First-principles data

dissociation of adsorbed SiH3N(CH3)2 into adsorbed N(CH3)2 and SiH3 on the Co/Si-terminated CoSi(100) surface bearing 1.3 N,N'-diisopropylacetamidinate (iPr-amd) per nm², 1.56 nm² cell, iPr-amd: N,N'-diisopropylacetamidinate by r2SCAN+rVV10//rev-vdW-DF2 (remark: the same calculation in rev-vdW-DF2 missed its lab check on clean surfaces' barriers; it may split as it lands; the program warned about an electronic state; only an estimate, as no saddle converged; the slab's lower magnetic state isn't used) => E_TS − E_IS, with the adsorbed reactant as initial state 1.19 eV
reaction of H3PO4 with Si(GeH3)3–OH (model compound for SiGe) that cleaves the Si–O linkage in aqueous solution, direct mechanism with no adduct intermediate, 3 additional explicit waters, etchant concentration 1 mol/L by ωB97M-V/SMD//B3LYP-D4 (remark: this method missed its lab check) => ΔG of the reactant complex vs. separated reactants (25 °C) 22.4 kJ/mol, transition-state Gibbs energy measured from the separated reactants, for formation of one Si-O bond, breaking of another and transfer of H, 25 °C 67.8 kJ/mol, ΔG of the product complex vs. separated reactants (25 °C) 10.3 kJ/mol
a-Al2O3 with OH (reconstructed) + 0.9 HF nm⁻², recoil ejection of AlF(OH) from the surface, single trajectory, recoil energy 16.22 eV, whole AlF(OH) group kicked along the outward surface normal, 2 Al–O bonds to the surface, group's Al atom 2.05 Å below the topmost atom, 1.11 nm² cell, 0 K by r2SCAN molecular dynamics (remark: a learned potential made the glass) => instantaneous restoring force experienced by the AlF(OH) moiety at time 7.7 fs 4.11 eV/Å, instantaneous restoring force experienced by the AlF(OH) moiety at time 15.67 fs 4.62 eV/Å, instantaneous restoring force experienced by the AlF(OH) moiety at time 24.06 fs 4.13 eV/Å, instantaneous restoring force experienced by the AlF(OH) moiety at time 32.89 fs 3.63 eV/Å, instantaneous restoring force experienced by the AlF(OH) moiety at time 43.39 fs 3.37 eV/Å, instantaneous restoring force experienced by the AlF(OH) moiety at time 55.39 fs 3.23 eV/Å
c(4×4)β reconstruction of clean GaAs(001), neutral Se atom on As's site, in-plane supercell area 1.28 nm² by RPBE//r2SCAN+rVV10 (remark: r2SCAN+rVV10 missed its lab check; may include the trapping of the dopant's carrier) => E_seg(8→1) (negative = favourable) 0.03 eV, segregation energy E(L4) − E(L8) -0.46 eV, energy change on moving the substituent from the eighth atomic layer to the sixth (negative if favourable) -0.14 eV
hexagonal La2O3, hafnium–vacancy defect pair (HfLa–VLa), charge -1, spin 1/2, about C1 symmetry, nucleus: La with 8 O at 2.38 to 2.89 Å, 2.79 Å from the atom with the most spin by HSE06 (remark: this charge is never the stable one; not fully relaxed; the isotropic part lacks core polarization) => lanthanum-139 principal hyperfine constant closest to zero -16.2 MHz, intermediate-magnitude principal value of the HFC tensor A(¹³⁹La) -17.6 MHz, ¹³⁹La A-tensor principal component (largest in magnitude) -20.8 MHz
diamond cubic Si (space group Fd-3m), Zn on Si's site next to interstitial Cr, charge +1, spin 3/2, about C3v symmetry, nucleus: Si with 4 Si at 2.36 to 2.40 Å and 1 Cr at 2.87 Å, 2.87 Å from the atom with the most spin, mean of 3 alike by HSE06 (remark: may be spin-contaminated; the isotropic part lacks core polarization) => Fermi-contact hyperfine coupling a for silicon-29 -1.19 MHz, ²⁹Si anisotropic hyperfine parameter b (with A∥ = a + 2b) -1.33 MHz
gaseous Te(NH2)(OtBu), name: amido(tert-butoxo)tellurium by G0W0@ωB97X-D3(BJ)//ωB97X-D3(BJ) (remark: not checked against measurements) => binding energy of occupied level 8 counted down from the HOMO, degenerate levels counted once 13.6 eV, binding energy of occupied level 9 counted down from the HOMO, degenerate levels counted once 14.1 eV, binding energy of occupied level 10 counted down from the HOMO, degenerate levels counted once 14.3 eV, binding energy of occupied level 11 counted down from the HOMO, degenerate levels counted once 15.5 eV, binding energy of occupied level 12 counted down from the HOMO, degenerate levels counted once 15.8 eV, binding energy of occupied level 13 counted down from the HOMO, degenerate levels counted once 16.8 eV
amorphous Ga-Zn-O with Ga:Zn = 1:5, O atom (neighbours Zn at 1.91 Å (which has 4 O), Zn at 1.95 Å (4 O), Zn at 1.99 Å (4 O), Zn at 2.05 Å (4 O)), no defects, quench #7 by r2SCAN ΔSCF (remark: not checked against measurements; a learned potential made the glass) => O 1s core-level binding energy shift relative to the O average in the defect-free film 0.03 eV
bilayer of BiTeCl (Te-Bi-Cl from the bottom) on BiTeCl (Cl-Bi-Te from the bottom) in AcB BcA stacking, stacking listed bottom to top, anions in uppercase by LDA (remark: not checked against measurements) => energy relative to AcB CaB stacking 114.46 meV per unit cell, interlayer distance between facing atomic planes 3.898 Å
H2* → 2 H* on NH-precovered Ir(111) (7.8 NH/nm²), slab cell with a surface area of 1.03 nm² by RPBE//rev-vdW-DF2 (remark: the layer has a lower arrangement that the search missed; the barrier may be too high, as the path starts above the reactants' lowest state; counts from the reactant's rearranged layer; the top may be too high, as its layer is in a higher form than the reactant's; the saddle is mainly another motion than the bond's breaking; the clean surface's value is doubtful) => transition-state energy relative to that on the clean surface, both referenced to the gas phase 0.42 eV
EtSH adsorbed on fluorinated wurtzite ZnO(0001), with 5.6 bridging F per nm², molecular adsorption, coverage 0.92 nm⁻² by rev-vdW-DF2//r2SCAN+rVV10 (remark: not checked against measurements; the slab has an unscreened polarization field; a bond of the surface opens) => adsorption energy, negative when adsorption is favourable -1.04 eV
ZnO:Ge (P63mc, [Ge] = 2.6×10²¹ cm⁻³, 6.25% of Zn sites), neutral-dopant supercell, cell held at the pristine r2SCAN lattice, mirror-only site symmetry, spin-orbit coupling omitted by HSE06 on r2SCAN geometries (remark: not checked against measurements) => theoretical first moment of the Ge s gap-state energy referenced to the VBM 1.32 eV, theoretical lower bound of the Ge s defect band in the gap, referenced to the VB edge 1.28 eV, theoretical upper edge of the Ge s impurity band in the gap, above the VBM 1.41 eV, filling of the Ge s level in the gap 100 %, Ge localization of the in-gap Ge-s level 31 %
gaseous Ti(SiCl2CH3)Cl3 by ωB97X-D3(BJ) => dipole moment 1.78 D
gaseous InH(OH)2, name: hydridodihydroxoindium by binary-encounter-Bethe (BEB) theory on Hartree-Fock orbitals with an ωB97M-V threshold (remark: not checked against measurements) => total electron-impact ionization cross section Q_ion(12 eV) 0.0761 Å²
an antiparallel bilayer of GaSe-type InS in AbbA BaaB stacking, sites lettered from the bottom, anions in capitals by r2SCAN+rVV10 (remark: not checked against measurements) => valence-band maximum (VBM) energy referenced to the upper vacuum level, at a fraction 0.18 of the path from Γ to K -6.401 eV, wavefunction weight on layer 1 from the bottom at the valence band edge E_v 50 %, wavefunction weight on layer 2 from the bottom at the valence band edge E_v 50 %, conduction band minimum at Γ relative to the top vacuum level -4.521 eV, CBM weight on layer 1 from the bottom 50 %, CBM weight on layer 2 from the bottom 50 %
vacant Ge site near the boundary between HfO2 and a Ge(001) substrate, 4-fold Ge-coordinated site in Ge, 3.2 Å away from interface 1, where the upper Ge(001) face meets HfO2 by HSE06 (remark: one site in one model) => net spin polarization N↑ − N↓ in charge state 0 0.00 μ_B, shortest Ge···Ge separation across the vacancy, charge state 0 3.30 Å